According to TASK, a germanium vacancy (V_Ge) near the interface of SiO2 with (001)-oriented Si0.5Ge0.5 biaxially strained to match silicon (in the Si0.5Ge0.5, 9.0 Å away from interface 2, site bonded to 2 germanium and 2 silicon atoms) (remark: one site in one model; a nearby site is lower; a lower state of another sort isn't counted; not converged with the cell's size; the same calculation in HSE06 missed its lab check) has a (0/-1) charge transition level above the VBM of Si0.5Ge0.5 of 0.09 eV and a (-1/-2) charge transition level above the VBM of Si0.5Ge0.5 of 0.20 eV.
According to HSE06 hybrid DFT, N on Si's site near the interface of pseudomorphic Si0.5Ge0.5 on Si(001) (z = 3.1 Å into Si, with z = 0 at interface 1) (remark: one site in one model; one charge is only metastable; this method missed its lab check) has a (+1/0) charge transition level above the VBM of Si0.5Ge0.5 of -0.07 eV.